Task: estimate the r²SCAN+rVV10 result for Nb3SeS3 (12-30) in P63/m.
Answer: surface energy per unit area 1.01 J/m²

Task: estimate the r2SCAN result for Gd3Ga5O12 garnet (110).
Answer: surface energy per unit area 1.87 J/m²

Task: estimate the r2SCAN result for pyrochlore AlF3 (111).
Answer: surface energy per unit area 0.87 J/m²

Q: What does r2SCAN give for ordered Ga0.25Al0.75P (01-16) in P3m1?
A: The surface energy per unit area is 1.12 J/m².

Q: What does r²SCAN+rVV10 give for Sn(CN2)2 (023) in Pbcn?
A: The surface energy per unit area is 0.75 J/m².

Task: estimate the r²SCAN+D4 result for Bi2Te3 (10-13) in P63mc.
Answer: surface energy per unit area 0.42 J/m²

Q: What does r2SCAN give for the (110) surface of La7SnTa7MoO32 in P1?
A: The surface energy per unit area is 0.99 J/m².

Q: What does r2SCAN give for Ni6Al2O9 (2-1-12) in P-31m?
A: The surface energy per unit area is 1.14 J/m².

Q: What does r2SCAN give for Hf5TlPbB8 (0001) in P3m1?
A: The surface energy per unit area is 0.34 J/m².

Task: estimate the r²SCAN+rVV10 result for Hf2Zr4SiBr12 (1-10) in P-1.
Answer: surface energy per unit area 0.29 J/m²

Task: estimate the r²SCAN+rVV10 result for Au3VTe4 (311) in P-43m.
Answer: surface energy per unit area 0.48 J/m²

Task: estimate the r2SCAN result for Ca2Sb (001) in I4/mmm.
Answer: surface energy per unit area 0.53 J/m²

Task: estimate the r2SCAN result for CeGe7O16 (010) in P1.
Answer: surface energy per unit area 0.59 J/m²

Q: What does r2SCAN give for AgZn2BSe4 (102) in I-42m?
A: The surface energy per unit area is 0.34 J/m².

Task: estimate the r²SCAN+rVV10 result for the (010) surface plane of VO(AsO4) in P21/c.
Answer: surface energy per unit area 0.60 J/m²

Q: What does r2SCAN give for Ba2SrMgSi2O8 (0001) in P-3m1 (remark: perhaps lowered by a distortion)?
A: The surface energy per unit area is 0.92 J/m².

Q: What does r²SCAN+rVV10 give for CdSnSbP (10-1) in Cc?
A: The surface energy per unit area is 0.59 J/m².

Task: estimate the r2SCAN result for CsAu4Sb12 (310) in Im-3.
Answer: surface energy per unit area 0.28 J/m²

Task: estimate the r2SCAN result for the (113) surface of Zn2PdO4 in P4122 (remark: may be polar).
Answer: surface energy per unit area 1.62 J/m²

Task: estimate the r2SCAN result for the (0001) surface of W3Mo3Al2 in R32.
Answer: surface energy per unit area 3.32 J/m²

Q: What does r²SCAN+rVV10 give for AuHg2 (20-21) in P63/mmc (remark: perhaps lowered by a distortion)?
A: The surface energy per unit area is 0.47 J/m².

Q: What does r2SCAN give for the (10-14) surface of Sc2N in R-3m?
A: The surface energy per unit area is 1.31 J/m².

Q: What does r2SCAN give for the (001) surface of Na2Li2Sr2CaSi2N6 in Cm (remark: may be polar)?
A: The surface energy per unit area is 0.87 J/m².

Task: estimate the r²SCAN+rVV10 result for K5Th4Ir12Si12 (010) in Cmmm.
Answer: surface energy per unit area 0.11 J/m²

Q: What does r2SCAN give for BaHf4N6 (001) in P2/m (remark: may be polar)?
A: The surface energy per unit area is 1.89 J/m².

Task: estimate the r2SCAN result for the (001) surface of FeRuIrGe in P21/m.
Answer: surface energy per unit area 1.80 J/m²

Q: What does r2SCAN give for Sr3Pt2O7 (100) in Cmc21?
A: The surface energy per unit area is 0.65 J/m².

Q: What does r²SCAN+rVV10 give for PbIn2S4 (302) in Pnma?
A: The surface energy per unit area is 0.61 J/m².

Task: estimate the r2SCAN result for Pt6AlSi2 (11-21) in P-62m.
Answer: surface energy per unit area 1.38 J/m²

Task: estimate the r2SCAN result for Sc3GaO6 (0001) in R-3.
Answer: surface energy per unit area 1.58 J/m²

Q: What does r2SCAN give for the (010) surface of NbCu2Au15In2 in Pm?
A: The surface energy per unit area is 0.90 J/m².

Q: What does r2SCAN give for Li2CaSiO4 (001) in I-42m (remark: may be polar)?
A: The surface energy per unit area is 2.23 J/m².